First-principles data

Task: estimate the LAK on r²SCAN geometries result for an O atom (bonded to 2 In, 1 Ga and 1 Zn; to 2 In and 1 Ga without the defect; 3.36 Å from the defect) at interstitial H (charge -1; as a hydroxyl; nearest metals Ga at 2.4 Å, Ga at 2.5 Å, In at 2.6 Å, Ga at 2.7 Å and In at 2.9 Å) in amorphous oxide with a metal composition of In:Ga:Zn = 1:4:1 (remark: such values missed their lab check; a learned potential made the glass; metals trap two of the electrons, and in HSE06 such forms are almost never as stable as charge +1; includes a lasting rearrangement of the glass; the sign means little, as η is near 1).
Answer: NQCC C_Q for ¹⁷O -2.61 MHz

Task: estimate the harmonic transition-state theory on r²SCAN+rVV10//rev-vdW-DF2 result for the reaction AlHCl* → AlCl* + H* on Cu(111) (remark: the same calculation in rev-vdW-DF2 missed its lab check on barriers).
Answer: log₁₀ of the forward rate constant k_f (s⁻¹) at 200 °C 12.7, log₁₀ of the forward rate constant k_f (s⁻¹) at 300 °C 12.8, log₁₀ of the forward rate constant k_f (s⁻¹) at 400 °C 12.8 and 300 °C reverse rate constant per site at unit coverages, log10(k/s⁻¹) 10.6